DFT results

r²SCAN predicts that Mg₄Rh₇P₆(111) surface in Im3̄m has a CO₂ adsorption energy ΔE_ads in the molecular state from r2SCAN of -0.72 eV.

r²SCAN predicts that the (0001) surface of LiNi5Sn3 in P3m1 has a CO₂ adsorption energy ΔE_ads in the molecular state from r2SCAN of -0.09 eV.

r²SCAN gives Rh₃In₅AlTe(100) surface in Fmm2 a CO₂ adsorption energy ΔE_ads in the molecular state from r2SCAN of -0.93 eV.

r²SCAN predicts that Rh₄SnBi(120) surface in Pmn2₁ has a CO₂ adsorption energy ΔE_ads in the molecular state from r2SCAN of -0.42 eV.

r²SCAN predicts that the (11-2) surface of Ba2Pd3PtTl2In2 in Pm has a CO₂ adsorption energy ΔE_ads in the molecular state from r2SCAN of -1.11 eV.

r²SCAN gives YBi₁₂Cu₆O₁₄Se₆(001) surface in P4mm a CO₂ adsorption energy ΔE_ads in the molecular state from r2SCAN of -0.11 eV.

r²SCAN gives MgCrPt₂(111) surface in P4/mmm a CO₂ adsorption energy ΔE_ads in the molecular state from r2SCAN of -0.89 eV.

r²SCAN predicts that SrLaPt₆P₂(201) surface in P4mm has a CO₂ adsorption energy ΔE_ads in the molecular state from r2SCAN of -0.87 eV.

r²SCAN gives In₅Te(201̄) surface in Cm a CO₂ adsorption energy ΔE_ads in the molecular state from r2SCAN of -0.09 eV.

r²SCAN gives KPtSn(101) surface in Pnma a CO₂ adsorption energy ΔE_ads in the molecular state from r2SCAN of -1.42 eV.

r²SCAN gives Mg₃Co₆IrZnP₆(0001) surface in R3̄m a CO₂ adsorption energy ΔE_ads in the molecular state from r2SCAN of -0.87 eV.